epsilon-indium monoselenide (space group P-6m2), Pb_{In} defect (site 2 of 2), site fraction 1/16
functional: PBE+D3(BJ)
substitution energy E_sub: 1.14 eV

perovskite-type LaRh3B, P_{B} defect, site fraction 1/8
functional: AM05
remark: doubtful: it includes the strain energy of another functional's geometry
substitution energy E_sub: -0.42 eV

TiSi2 (space group C2/c), Al substituting for Si (12-fold site), 1 in 20
functional: MACE-MPA-0 (machine-learned potential)
substitution energy E_sub: 0.26 eV

Mo2SeTe3 (space group P3m1), As_{Te} defect (site 6 of 6), site fraction 1/18
functional: r2SCAN
remark: doubtful: it includes the strain energy of another functional's geometry
substitution energy E_sub: 0.65 eV

Ti3VAl2C2 (space group P3m1), Ta substituting for Ti (site 3 of 3), 1 in 12
functional: LDA
remark: doubtful: it includes the strain energy of another functional's geometry
substitution energy E_sub: 0.29 eV

In3GaP2As2 (space group R3m), Si_{As} defect (next to 3 Ga and 1 In), site fraction 1/8
functional: LDA
remark: doubtful: it includes the strain energy of another functional's geometry
substitution energy E_sub: 1.39 eV

ScGaAl2O6 (space group R3), In substituting for Ga, 1 in 4
functional: PBEsol
substitution energy E_sub: 1.05 eV

ZrOsP (space group P31m), S_{P} defect (next to 6 Os and 3 Zr), site fraction 1/9
functional: PBEsol
substitution energy E_sub: 1.09 eV

Li7Sn2 (space group Cmmm), In_{Sn} defect (next to 14 Li), site fraction 1/8
functional: PBE
remark: doubtful: it includes the strain energy of another functional's geometry
substitution energy E_sub: 0.80 eV

cubic hafnium(IV) nitride (space group I-43d), C_{N} defect, site fraction 1/16
functional: PBE
remark: doubtful: it includes the strain energy of another functional's geometry
substitution energy E_sub: 3.32 eV

PbCdTe2 (space group R-3m), Bi_{Pb} defect, site fraction 1/7
functional: vdW-DF-C09
remark: doubtful: it includes the strain energy of another functional's geometry
substitution energy E_sub: 0.37 eV

SiGe (space group P3m1), In_{Si} defect, site fraction 1/18
functional: PBE
remark: doubtful
substitution energy E_sub: 0.67 eV

WZrS2Te2 (space group P-6m2), As_{Te} defect, site fraction 1/8
functional: rev-vdW-DF2
remark: doubtful: it includes the strain energy of another functional's geometry
substitution energy E_sub: 0.56 eV

silicon carbide (space group P3m1), P_{C} defect (site 2 of 5), site fraction 1/20
functional: RPBE
remark: doubtful: it includes the strain energy of another functional's geometry
substitution energy E_sub: 2.50 eV

In2Al2AsSb3 (space group R3m), Cd_{In} defect (site 1 of 2), site fraction 1/8
functional: PET-OMAD-S (machine-learned potential)
substitution energy E_sub: 0.38 eV

hexagonal lithium peroxide, F_{O} defect, site fraction 1/16
functional: PBEsol
remark: doubtful: it includes the strain energy of another functional's geometry
substitution energy E_sub: -1.79 eV

Ti2MoSi6 (space group C222), Nb_{Mo} defect, site fraction 1/4
functional: PBE
substitution energy E_sub: -0.20 eV

A15 triniobium tin, Bi_{Sn} defect, site fraction 1/8
functional: SevenNet-l3i5 (machine-learned potential)
substitution energy E_sub: 0.91 eV

WMoSe3Te (space group P3m1), Bi_{W} defect, site fraction 1/4
functional: rev-vdW-DF2
substitution energy E_sub: 3.94 eV

MgZn7O8 (space group P3m1), P substituting for O (site 7 of 8), 1 in 24
functional: r2SCAN
substitution energy E_sub: 5.02 eV

Al4P3Sb (space group R3m), Fe_{Al} defect (site 4 of 4), site fraction 1/16
functional: r2SCAN
substitution energy E_sub: 1.98 eV

MgZnSn2O6 (space group R3), Bi_{Zn} defect, site fraction 1/4
functional: PBE
remark: doubtful: it includes the strain energy of another functional's geometry
substitution energy E_sub: 2.32 eV

GaAlP2 (space group I-42d), Zn substituting for Al, 1 in 8
functional: r2SCAN
remark: doubtful: it includes the strain energy of another functional's geometry
substitution energy E_sub: 1.62 eV

BaNbO3 (space group P63/mmc), La_{Ba} defect (site 1 of 2), site fraction 1/6
functional: LDA
substitution energy E_sub: 0.17 eV

Ga4Se3S (space group P3m1), Si_{Ga} defect (site 1 of 4), site fraction 1/16
functional: LDA
remark: doubtful: it includes the strain energy of another functional's geometry
substitution energy E_sub: 1.55 eV

Pt2GeSi (space group Pmc21), In_{Ge} defect, site fraction 1/8
functional: LDA
substitution energy E_sub: 0.04 eV

Ti2NbVO8 (space group P1), Pb_{Ti} defect (site 2 of 2), site fraction 1/6
functional: revPBE
remark: doubtful: it includes the strain energy of another functional's geometry
substitution energy E_sub: 5.52 eV

Mo4S7Se (space group P3m1), In_{Mo} defect (site 3 of 4), site fraction 1/16
functional: optB88-vdW
remark: doubtful: it includes the strain energy of another functional's geometry
substitution energy E_sub: 5.19 eV

HfTi3N4 (space group Cmmm), Bi_{Ti} defect (site 1 of 2), site fraction 1/12
functional: r2SCAN
substitution energy E_sub: 8.83 eV

rock salt lead selenide, P_{Se} defect, site fraction 1/16
functional: PET-MAD-S 1.6 (machine-learned potential)
substitution energy E_sub: 1.48 eV

CuPt-ordered InGaAs2, Mg_{In} defect, site fraction 1/7
functional: PBE+D3(BJ)
remark: doubtful: it includes the strain energy of another functional's geometry
substitution energy E_sub: 0.09 eV

Cs3Rb3Cl3IBr2 (space group Cmm2), Se_{Br} defect, site fraction 1/6
functional: PBEsol
substitution energy E_sub: 2.93 eV